| compound | symmetry | case | method | net spin within the atom's Voronoi cell [electrons] |
|---|---|---|---|---|
| monoclinic hafnium(IV) oxide | P21/c | complex of a vacant Hf site and a W atom occupying a Hf lattice site, charge -3, spin 1/2, about C1 symmetry, nucleus: Hf with 7 O at 2.04 to 2.23 Å, 3.44 Å from the atom with the most spin | PBEsol on HSE06 geometries | 0.009 |